crystal; symmetry; method; result
Al₂F₈Mg; C222, no. 21; r²SCAN+rVV10; "density 2.60 g/cm³; energy above competing phases 91 meV/atom; cohesive energy 5.30 eV/atom"
cubic lanthanum aluminate; Pm3̄m, no. 221; DFT-r2SCAN; magnetic moment 0.00 μB per atom